Computed values

crystal  case  method  remark  stable charge across the gap of Si0.5Ge0.5 [e]
regular Si-Si bond site in the near-interface region of SiO₂ on (001)-oriented Si₀.₅Ge₀.₅ pseudomorphically strained to Si  1.6 angstroms inside the Si₀.₅Ge₀.₅ from interface 1  HISS  one site in one model; shallow levels aren't counted  0.00